r²SCAN with HSE06 band edges gives the point defect Eu$_\text{Cu}$ in Cu$_{2}$TiTe$_{3}$ (space group C2/m) (4i site at (0.29, 0, 0.57), under the growth conditions most favorable for the defect) (remark: further charges may be stable) an energy of formation for net charge +2 with the electron chemical potential at the VBM of 1.89 eV, an energy of formation for net charge +1 with the electron chemical potential at the VBM of 1.66 eV and an energy of formation for net charge 0 with the electron chemical potential at the VBM of 2.04 eV.